[r2SCAN] K3NaIrO6 in R-3c, no. 167: electrons per atom (filled shells, K 3p) = 5.9, band centre from the valence band top (filled shells, K 3p) = -12.30 eV, electrons per atom (filled shells, Ir 5d) = 5.6, band centre from the valence band top (filled shells, Ir 5d) = -6.37 eV, electrons per atom (filled shells, O 2p) = 4.9, band centre from the valence band top (filled shells, O 2p) = -2.41 eV
[r2SCAN] Sr2Mg4InSn3 in P-4m2, no. 115: electrons per atom (filled shells, In 5s) = 1.5, band centre from the Fermi level (filled shells, In 5s) = -5.19 eV, electrons per atom (filled shells, In 5p) = 2.8, band centre from the Fermi level (filled shells, In 5p) = -2.16 eV, electrons per atom (filled shells, Sn 5s) = 1.7, band centre from the Fermi level (filled shells, Sn 5s) = -7.34 eV
[r2SCAN] Ag3SCl in P21, no. 4: electrons per atom (filled shells, Ag 4d) = 9.8, band centre from the valence band top (filled shells, Ag 4d) = -3.34 eV, electrons per atom (filled shells, S 3p) = 4.9, band centre from the valence band top (filled shells, S 3p) = -3.22 eV, electrons per atom (filled shells, Cl 3p) = 5.6, band centre from the valence band top (filled shells, Cl 3p) = -3.34 eV
[r²SCAN+U] CuZnAs2O7 in P21/c, no. 14: electrons per atom (filled shells, As 4p) = 1.2, band centre from the valence band top (filled shells, As 4p) = -5.09 eV, electrons per atom (filled shells, O 2p) = 5.1, band centre from the valence band top (filled shells, O 2p) = -2.78 eV
[r2SCAN] Mg8InGa2 in C2/m, no. 12: electrons per atom (filled shells, In 5s) = 1.7, band centre from the Fermi level (filled shells, In 5s) = -5.88 eV, electrons per atom (filled shells, In 5p) = 3.8, band centre from the Fermi level (filled shells, In 5p) = -2.50 eV, electrons per atom (filled shells, Ga 4s) = 1.7, band centre from the Fermi level (filled shells, Ga 4s) = -6.54 eV
[r²SCAN+rVV10] C10H16CoN2O4S4 in P21/c: electrons per atom (filled shells, C 2p) = 2.7, band centre from the valence band top (filled shells, C 2p) = -6.03 eV, electrons per atom (filled shells, O 2p) = 4.6, band centre from the valence band top (filled shells, O 2p) = -4.91 eV, electrons per atom (filled shells, S 3p) = 4.0, band centre from the valence band top (filled shells, S 3p) = -3.59 eV
[r2SCAN] HfTi2AlN in P4/mmm, no. 123: electrons per atom (filled shells, N 2p) = 4.1, band centre from the Fermi level (filled shells, N 2p) = -5.54 eV
[r²SCAN+rVV10] AgBrCl2 in R-3m, no. 166: electrons per atom (filled shells, Ag 4d) = 9.9, band centre from the valence band top (filled shells, Ag 4d) = -2.37 eV, electrons per atom (filled shells, Br 4p) = 4.9, band centre from the valence band top (filled shells, Br 4p) = -2.30 eV, electrons per atom (filled shells, Cl 3p) = 5.4, band centre from the valence band top (filled shells, Cl 3p) = -3.49 eV
[r²SCAN+rVV10] La3SiN in P4/mbm, no. 127: electrons per atom (filled shells, N 2p) = 3.9, band centre from the Fermi level (filled shells, N 2p) = -3.18 eV
[r²SCAN+rVV10] CsRu(NH3)6(ClO4)2Cl2 in R-3: electrons per atom (filled shells, N 2p) = 4.3, band centre from the valence band top (filled shells, N 2p) = -6.40 eV, electrons per atom (filled shells, H 1s) = 0.4, band centre from the valence band top (filled shells, H 1s) = -7.47 eV, electrons per atom (filled shells, Cl 3p) = 3.5, band centre from the valence band top (filled shells, Cl 3p) = -2.86 eV
[r2SCAN] CePt2B in P6222, no. 180: electrons per atom (filled shells, B 2p) = 2.5, band centre from the Fermi level (filled shells, B 2p) = -4.43 eV
[r²SCAN+rVV10] C26H22N4O2 in P-1: electrons per atom (filled shells, N 2p) = 3.4, band centre from the valence band top (filled shells, N 2p) = -4.27 eV